Calculated properties

An interstitial Cl atom (Cl_i) in hexagonal Hf (#194) (lowest-energy site, Cl coordinated by 6 Hf, Cl from HCl with H2 released) was studied in r2SCAN+rVV10 on rescaled r2SCAN geometries (remark: not checked against measurements), where its solution energy without ZPE correction equals 0.01 eV and its zero-point-corrected dissolution energy (zero-point term from r²SCAN) equals 0.03 eV. A vacancy of P next to interstitial H in zinc-blende GaP (F-43m) (charge +1, spin 1/2, about Cs symmetry, nucleus: Ga with 3 P at 2.34 to 2.37 Å, with the most spin) was studied in r2SCAN on HSE06 geometries (remark: this charge is never the stable one; the isotropic part lacks core polarization; in a test radical the isotropic part was over 25% off the all-electron value), where its Fermi contact term for ⁶⁹Ga equals 1157 MHz and its axial hyperfine coupling constant b of ⁶⁹Ga (with A∥ = a + 2b) equals 71.5 MHz. the reaction SiH2I2* → SiHI2* + H* on Si-terminated MnP-type RhSi(011) (axes b < a < c) precovered with 4.4 CH2CHCH2 per nm² (surface cell area 1.58 nm²) was studied in RPBE//rev-vdW-DF2 (remark: the barrier may be too low, as DFT didn't follow the whole path; the reactant is unbound in this method, so this means little), where its activation energy from the adsorbed reactant equals 2.24 eV. Within r2SCAN meta-GGA, an O atom (bonded to 4 In; 3.29 Å from the defect) at an O vacancy holding one H (charge +1; as H on metal; the missing O was bonded to 4 In; nearest metals In at 2.2 Å, In at 2.3 Å, In at 2.3 Å, In at 2.4 Å and In at 3.6 Å) in a-InGaO (In:Ga = 3:1) (remark: not checked against measurements; a learned potential made the glass; without the cell's charged background, about 0.2 eV higher per unit of positive charge; with the core hole its sign may differ) is found to have an initial-state O 1s core-level binding energy shift relative to the O average in the defect-free film of -0.11 eV and a ΔEB(O 1s, initial state) with respect to the same site in the defect-free cell of -0.01 eV. The band of the Si-O stretch of OH bonded to Si (one mode per cell) at the reacting site before the step O-H* + SiMe3(NMe2) → O-SiMe3* + HNMe2 on α-quartz SiO2(10-10) with 7.6 vicinal silanols per nm² (1.3 nm² cell) was studied in GGA-PBEsol, where its mean length of the bonds involved in the stretch equals 1.646 angstrom. Within r2SCAN meta-GGA, F on As's site in zinc-blende GaAs (F-43m) (net spin 0 μB at charge +2 and 1 μB at charge +1) (remark: one charge is never the lowest (negative U); such values missed their lab check) is found to have a lattice relaxation energy in charge state +2, starting from the relaxed structure of charge state +1 of 0.49 eV, an electron–phonon coupling strength (Huang–Rhys factor) in charge state +2, from the geometry of charge state +1 of 37, an effective mode energy in charge state +2, one-dimensional +2/+1 configuration coordinate of 13 meV, a lattice relaxation energy in charge state +1, starting from the relaxed structure of charge state +2 of 0.33 eV, an electron–phonon coupling strength (Huang–Rhys factor) in charge state +1, from the geometry of charge state +2 of 26 and an effective mode energy in charge state +1, one-dimensional +2/+1 configuration coordinate of 12 meV. Al(dmap)(CH3)2 adsorbed on Al/Cu-terminated η2-CuAl(001) (axes b < c < a) (dmap: 1-dimethylamino-2-propoxide) was studied in r2SCAN+rVV10//rev-vdW-DF2 (remark: the same calculation in rev-vdW-DF2 missed its lab check), where its adsorbate binding energy (negative = attractive) equals -2.15 eV and its E_form (ref. Al(s), CH4(g), H2O(g), NH3(g), H2(g)) equals 2.63 eV. Within r2SCAN ΔSCF on r2SCAN+rVV10 geometries, a surface Al atom (bonded to F and 3 N; 1.7 Å below the adsorbate-free surface's top heavy atom) beside intact adsorbed NH3 on F-covered AlN(0001) (3 F per 4 topmost Al) (adsorbate coverage of 1.00 per nm²) (remark: its lab check passed, but had no case like this; the slab has an unscreened polarization field; the slab's own field lowers the top's lines by roughly 0.55 eV against the substrate's; a bond of the surface opens) is found to have an Al 2p3/2 relative binding energy (substrate line set to zero) of -0.21 eV and an initial-state contribution to the substrate-referenced aluminum 2p3/2 binding-energy shift of -0.62 eV. Within LAK on r2SCAN geometries, a Ga atom (bonded to 4 O; 3.42 Å from the defect) at an O vacancy (charge +2; the missing O was bonded to 2 Ga and 1 Zn; nearest metals Ga at 1.8 Å, Zn at 1.9 Å, Ga at 2.7 Å, Ga at 2.7 Å and Ga at 3.4 Å) in amorphous multicomponent oxide with In, Ga and Zn cations in a mole ratio of 2:1:1 (remark: such values missed their lab check; a learned potential made the glass) is found to have a ⁷¹Ga quadrupole coupling constant (C_Q) of 11.6 MHz. Cleavage through a sheet of W on Ti sites in the (100) plane of TiN (Fm-3m) (2.79 W per nm² or 1 per 4 primitive cells of the plane, neutral cell, cut between atomic planes 2.12 Å apart, with Ti and N outermost on both sides) was studied in r2SCAN meta-GGA (remark: not checked against measurements), where its change in relaxed work of separation per W atom (bulk-to-surface segregation energy, negative if embrittling) equals -0.15 eV, its relative change in relaxed work of separation with respect to the pure crystal equals -2.2 % and its relaxed work of separation W_sep (both surfaces combined) equals 2.89 J/m2. Within HSE06 hybrid DFT, oxygen vacancy in amorphous indium–lanthanum oxide (In:La atomic ratio 5:1) (first shell of O site = 4 In, mean, n = 4 sites) (remark: a learned potential made the glass; not checked against measurements; the RPA puts such levels lower in energy; some of its traps are shallow in r2SCAN, and may ionise in a larger cell; at some sites another trap is over 1 eV lower) is found to have a (2+/0) defect level below the bottom of the conduction band of -0.32 eV, an energy of the conduction band minimum relative to the (+2/0) transition level, after any downhill hop at each charge of -0.52 eV and an ε(+2/0) referenced downward from E_CBM, both charge states constrained to one site of -0.01 eV. an As atom replacing Si at the coincident-lattice interface between tetragonal MoSi2(110) and the (0001) face of Ru (one impurity atom per 1.24 nm², near-coincidence match of 7:19 surface cells, in-plane rotation 4.2°, misfit accommodated by straining the ruthenium 1.6% and 1.3%) was studied in r2SCAN meta-GGA (remark: not checked against measurements; an idealized interface, with no sites tried inside the Ru), where its ΔE_seg for the lowest-energy segregation site, bulk MoSi2 substitutional reference (negative = attractive) equals -0.43 eV. the bimolecular oxidative-addition reaction between Pt(CH3)2(CO)2(g) and CH3CH2I(g) producing Pt(C2H5)(CH3)2I(CO)2(g) was studied in ωB97X-D3(BJ), where its activation entropy ΔS‡ at 298 K and 1 bar for the singlet pathway from isolated reactants equals -179.6 J/(mol K) and its ZPE correction to the singlet barrier height measured from the isolated reactants equals -0.8 kJ/mol. the dissociation step *Mo(CH3)F5 → *MoF5 + *CH3 on the (111) facet of Mo was studied in optB88-vdW//rev-vdW-DF2 (remark: this method puts whole depositions too far uphill), where its surface reaction energy ΔE, each adsorbate in its own cell equals -0.88 eV. subsurface interstitial O under the W(110) surface (the most weakly bound atom of an adsorbed layer of 10.5 O atoms/nm² (6 per cell), with the others left on the surface, most stable site up to 2.15 Å deep) was studied in rev-vdW-DF2, where its Δz of O from the topmost clean-surface atoms (positive outward) equals -0.38 angstrom, its minimum O–W interatomic distance equals 1.98 angstrom, its r(O–O) to the nearest neighbouring O atom equals 2.33 angstrom, its distance d_O–O to the nearest neighbouring O of the overlayer equals 2.33 angstrom and its AIM atomic charge q_O equals -1.20 e. TS3 of the acid hydrolysis of the Si-O bond in Si(OSiH3)(OH)2-OSiH3 (a SiO2 cluster model) with H3O⁺ in water (4 further explicit waters, etchant at 1 mol/L, associative path; at this point: Si-O breaks and 2 H transfers) was studied in B3LYP-D4/C-PCM, where its Si–O_LG distance (LG: leaving group) equals 1.955 angstrom and its magnitude of the imaginary vibrational frequency equals 501 cm-1. loss of one F atom from adsorbed Al(CH3)F to the surface, forming Al(CH3)* and F*, on Al-terminated Ni2Al3(10-11) was studied in rev-vdW-DF2 (remark: this method missed its lab check), where its activation energy from the adsorbed reactant equals 0.37 eV. Within HSE06 hybrid DFT, the Li–B complex (Li_Mg–B_Mg) in cubic MgO (#225) (charge -1, spin 1/2, about Cs symmetry, nucleus: Mg with 6 O at 2.04 to 2.14 Å and 1 B at 2.51 Å, 2.51 Å from the atom with the most spin, mean of 2 alike) (remark: the isotropic part lacks core polarization) is found to have a ²⁵Mg principal hyperfine coupling constant of smallest magnitude of -3.64 MHz, a ²⁵Mg principal hyperfine coupling constant of intermediate magnitude of -3.71 MHz and a largest-magnitude ²⁵Mg A-tensor eigenvalue of -4.10 MHz. substitutional Bi on the Ti site in amorphous TiB2 (avg. over sites) was studied in RPBE on r2SCAN geometries (remark: not checked against measurements; a learned potential made the glass; some hops differ from the host atom's; sites were chosen for an easy hop of the host's atom), where its impurity–vacancy binding energy with a neighboring V_Ti (positive values mean attraction) equals 1.09 eV. An O atom (bonded to 1 In, 1 Ga and 1 Zn; 3.03 Å from the defect) at an O vacancy (charge +2; the missing O was bonded to 2 Ga and 2 Zn; nearest metals Ga at 1.9 Å, Zn at 2.4 Å, Ga at 2.4 Å, Zn at 2.5 Å and Zn at 3.6 Å) in amorphous In-Ga-Zn oxide (In:Ga:Zn = 2:1:3) was studied in LAK on r2SCAN geometries (remark: such values missed their lab check; a learned potential made the glass; includes a lasting rearrangement of the glass), where its ¹⁷O quadrupolar coupling constant C_Q equals 5.17 MHz. Within PBE0-D4//rev-vdW-DF2, gaseous Mg2(C9H20NSi)4 in the saturated vapor over solid Mg2(C9H20NSi)4 (C9H20NSi has SMILES C[Si](C)(C)[N-]C1CCCCC1) (P-1 molecular crystal with 1 formula unit in the primitive unit cell) (remark: the same calculation in rev-vdW-DF2 missed its lab check on differences between like compounds; melting and decomposition are ignored; this method overstates metal-organics' vapor pressures, on average over tenfold; a very soft mode may overstate the entropy and pressure) is found to have a mole fraction in the saturated vapor at a total pressure of 1 Torr of 0.60. Within rev-vdW-DF2, an C atom replacing Si at the coincident-lattice interface between orthorhombic Pnma NiSi(010) and two graphene layers (1 solute atom/1.13 nm², supercell matching 4:21 surface cells, rotation θ = 12.6°, ε(graphene) = 2.4%, 1%) (remark: the same calculation in r2SCAN missed its lab check; an idealized interface, with no sites tried inside the graphene; a lower, rearranged form isn't counted) is found to have a Rice-Wang ΔW_sep per solute, solute retained on the cleaved NiSi surface (< 0 embrittling) of -0.08 eV. An O atom (bonded to 3 Ga; 3.91 Å from the defect) at interstitial H (charge -1; as a hydroxyl; nearest metals Ga at 2.5 Å, Ga at 2.5 Å, Ga at 2.8 Å, Ga at 2.9 Å and Ga at 3.1 Å) in amorphous Ga2O3 was studied in r2SCAN meta-GGA (remark: such values missed their lab check; a learned potential made the glass; metals trap two of the electrons), where its ¹⁷O quadrupolar coupling constant C_Q equals 3.78 MHz and its ηQ equals 0.74. the reaction Si3H8* → SiH3SiHSiH3* + H* on Co/Si-terminated CoSi(100) precovered with 1.9 (EtCp) per nm² (1.56 nm² cell) was studied in harmonic transition-state theory on r2SCAN+rVV10//rev-vdW-DF2 (remark: the same calculation in rev-vdW-DF2 missed its lab check on clean surfaces' barriers; the barrier may be too high, as the path starts above the reactants' lowest state; the slab's lower magnetic state isn't used), where its log10 kb (s⁻¹ per site, unit coverages) at 300 °C equals 4.0 and its log10 of the probability of reaction per impinging gas molecule at 300 °C, provided the layer does not block it equals 0.0.